| Formula | Space group | System | Method | Result |
|---|---|---|---|---|
| LaIn₂BiSe₄ | P2/m, No. 10 | neutral V_Se (next to 2 Bi, 3 In and 1 La), 32-site supercell | r2SCAN | calculated widest gap in the density of states around EF 0.749 eV; calculated HOMO-LUMO gap 0.749 eV |
| BaIrPtS₂O₄ | C2, No. 5 | - | r2SCAN | electronic DOS in a window of about ±0.4 eV centered on the Fermi energy 0.349 states/eV per atom; degree of spin polarisation around EF -27.19 %; largest local magnetic moment (spin contribution) 1.219 Bohr magnetons |
| K2SnBr4 | C2/m | (100) surface, 12.4 Å film | r2SCAN | γ_surf 0.11 J m-2 |
| La5AgIn4 | P4/mmm | (110) surface, 7.8 Å film | r2SCAN | γ_surf 0.82 J m-2 |